Simulation summary

[DFT-r2SCAN] α-alumina, Br replacing O (Br_{O}), net spin moment: 2 μB for charge +3, 1 μB for charge +2 (remark: one charge is never the lowest (negative U); the spin is unsure; one charge would lose its carrier to a band; such values missed their lab check): effective harmonic phonon energy of the q = +3 potential energy curve in the +3/+2 configuration coordinate diagram = 40 meV, Franck–Condon shift dFC in charge state +2, from the geometry of charge state +3 = 0.98 eV, Huang–Rhys factor for lattice relaxation after the charge-state change +3 → +2, evaluated in charge state +2 = 17, effective harmonic phonon energy of the q = +2 potential energy curve in the +3/+2 configuration coordinate diagram = 44 meV, FWHM at 0 K of the luminescence from electron capture by a centre of charge +3 = 0.60 eV
[r2SCAN+rVV10] amorphous HfO2 with 6.7 OH per nm², inhibitor layer of hexamethyldisilazane (bound by SiMe3(NHSiMe3) + H* → SiC3H9* + SiC3H11N), 1.19 nm² cell (remark: this method missed its lab check on layers' densities and losses; one patch of a glass that a learned potential made; this layer may not form): saturated surface coverage, with filling stopped when sites run out or the energy gain per further molecule is more than 0.5 eV below that of the first = 2.5 molecules per nm²
[DFT-PBEsol] wurtzite GaN with Zn on 6.25% of the cation sites and W on 2.08% of the cation sites, stress-free, one quasi-random Ga44Zn3WN48 cell (remark: not checked against measurements): low-frequency dielectric constant for E ⊥ c, clamped cell = 10.73, static dielectric constant parallel to c at constant strain, ε∥^S = 12.32
[DFT-HSE06] O vacancy in amorphous In–Ga–Zn–O with a cation ratio In:Ga:Zn of 1:2:1, realization no. 5 of the 171-atom cell (remark: a learned potential made the glass; not checked against measurements; the RPA puts such levels lower in energy; corrected for the glass's own relaxation): trap depth below EC of the (+2/0) level, with the energetically preferred site taken for each charge = 0.28 eV